- diffusion of the interstitial B along the Σ5 (210)[001] symmetric tilt grain boundary in fluorite NiSi2: PBEsol (remark: not checked against measurements; a path might leave an antisite behind; some host atoms leave their sites in the lowest form) excess migration barrier over bulk for the easiest direction 1.64 eV, migration barrier in the easiest direction minus the bulk's, plus the segregation energy -1.66 eV